Computed values

## bare Cu(111) versus α-cristobalite SiO2(101) with 4.9 NH2 per nm², initial uptake of HfCl4 with no inhibitor, precursor at 10 Pa
transition-state theory on r2SCAN+rVV10 (no better than guessing on published processes) results
remark: this method missed its lab check on sticking probabilities; first steps on ideal surfaces, not a film's selectivity; the limits are for a further step that takes 1 s or no time; the slab has a lower form; this approach missed its lab check on selectivity; uptake on aminated cristobalite may be too high
lower limit of log10 of the uptake rate on Cu(111) over that on aminated cristobalite (150 °C): -3.0
lower limit of log10 of the uptake rate on Cu(111) over that on aminated cristobalite (250 °C): -4.8
lower limit of log10 of the uptake rate on Cu(111) over that on aminated cristobalite (350 °C): -5.7
upper limit of log10 of the uptake rate on Cu(111) over that on aminated cristobalite (150 °C): 0.0
upper limit of log10 of the uptake rate on Cu(111) over that on aminated cristobalite (250 °C): 0.7
upper limit of log10 of the uptake rate on Cu(111) over that on aminated cristobalite (350 °C): 1.5